Crystal & Space group & Functional & Result \\
\hline
RuCu$_3$ & P$\bar{6}$m2 & mBEEF & formation energy per atom 0.18 eV/atom \\
Pd$_3$CuAg$_2$ & P$\bar{3}$m1 & SevenNet-0 (machine-learned potential) & volume per atom 15.9 Å³ per atom \\
TiAlO3 & R-3 & AM05 & net spin moment 0.20 Bohr magnetons per atom \\
TiNiAl & P6$_3$/mmc & HISS & density of electronic states g(E) within roughly 0.2 eV on either side of the Fermi level 0.414 states/eV per atom \\